formula & symmetry & case & method & remark & result \\
\hline
GeSi2C2Sn & P6_3mc, No. 186 & Sb_Sn, 1 in every 8 substituted & PET-OMat-S (machine-learned potential) & - & ΔE_sub 1.41 eV \\
Hf2NbCN2 & I4mm & (110) surface, 11.2 Å film & r2SCAN+D3(BJ)-ATM+SOC & - & workfunction 2.75 eV \\
Ga6N3P2As & Pm, No. 6 & Zn_Ga (site 4 of 6), 1 in every 12 substituted & r2SCAN+D3(BJ) & - & ΔE_sub 0.57 eV \\
Pd2AgSn & P4/mmm, No. 123 & Au_Pd, 1 in every 16 substituted & GGA-PBEsol & - & ΔE_sub 0.68 eV \\
WRh2Cu & - & (100) film, about 8 Å thick ({110} on the underlying tetragonal axes), with Ni for the outermost Cu & HSE06 & - & density of states N(E) averaged over approximately EF ± 0.2 eV 0.726 states/eV per atom \\
NbSeBr3 & P2/c, No. 13 & - & HSE06+SOC & - & calculated largest energy gap near the Fermi level 1.734 eV; calculated occupied-unoccupied gap 1.734 eV \\
TiNiAl2 & P4/mmm & (110) surface, 6.0 Å film & LDA & doubtful: it includes the strain energy of another functional's geometry & surface energy σ 2.04 J m-2 \\
FeCoGa & I4mm, No. 107 & neutral Ga_Co, 27-site supercell & HSE12s & - & density of states N(E) averaged over approximately EF ± 0.4 eV 0.214 states/eV per atom; spin polarization P close to the Fermi level -19.64 %; total magnetization of the cell 41.59 μ_B; largest local spin magnetic moment μ_spin 3.248 μ_B \\
cubic BAs & F-43m & Ni substituting for B, 1 in 27 & r²SCAN & doubtful & total magnetization of the cell 0.185 μ_B; largest local spin magnetic moment μ_spin 0.079 μ_B \\
Ni5AlSeS & Cmcm, No. 63 & - & LDA & doubtful: it includes the strain energy of another functional's geometry & ΔHf -0.50 eV/atom \\
yttrium(III) selenide(001) & Fddd, No. 70 & film thickness 18.1 Å & HSE06 & - & calculated minimum direct band gap 2.428 eV \\
La3NTe3 & C2/m & P substituting for N, 1 in 4 & optB88-vdW & doubtful: it includes the strain energy of another functional's geometry & ΔE_sub 2.34 eV \\